r2SCAN gives LiMg6NiO8 (P4/mmm) an average volume per atom of 9 Å³ per atom.
r²SCAN+rVV10 predicts that Ra4AcSbPo4 (I4/mmm) has an average volume per atom of 47 Å³ per atom.
r²SCAN+U predicts that Cs3FeO(AsO4) (Ima2) has a formation energy of -1.7 eV atom⁻¹.
r2SCAN gives Li2MnTeSe (P4_2mc) a net magnetic moment μ of 0.0 μB per atom.
r²SCAN+rVV10 gives potassium fluoroboratoberyllate (KBe2(BO3)F2) (R-3c) a formation energy of -3.1 eV atom⁻¹.
r2SCAN predicts that ordered Hf0.5Zr0.5As2 (P2_1/m) has a D_calc of 8.29 g/cm^3, a formation energy ΔEcp relative to the most competing phases of -1 meV/atom, a cohesion energy of 4.82 eV atom⁻¹ and a density of states at the Fermi energy of 0.11 per eV per atom.
HSE06 gives YZnInTe3 (Cmcm) a calculated electronic band gap of 1.4 eV.
r2SCAN gives LaCdAsO (P4/nmm) an average volume per atom of 21 Å³ per atom.
r2SCAN predicts that TiCrB4 (Pbam) has a net magnetic moment μ of 0.0 μB per atom.
r2SCAN gives Cs2AgAlF6 (R-3m) a D_calc of 4.92 g/cm^3, a formation energy ΔEcp relative to the most competing phases of -22 meV/atom and a cohesion energy of 4.37 eV atom⁻¹.
r2SCAN gives Ti3Ga2 (P4/mbm) a formation energy of -0.5 eV atom⁻¹.
r2SCAN gives Sc3Ni2ZnAl3 (P-6) a B0 of 108 GPa.
r²SCAN+U gives CuCoF6 (C2/c) an average volume per atom of 11 Å³ per atom.
r2SCAN gives the (211) YHg surface (Pm-3m) a γ_surf of 1.1 J/m2.
PBE gives ZrBrCl (Pnma) a D_calc of 4.05 g/cm^3, a formation energy ΔEcp relative to the most competing phases of 15 meV/atom and a cohesion energy of 4.50 eV atom⁻¹.
r2SCAN predicts that CoPd2Te2 (Ibam) has a modulus of elasticity in shear of 42 GPa and a modulus of elasticity of 112 GPa.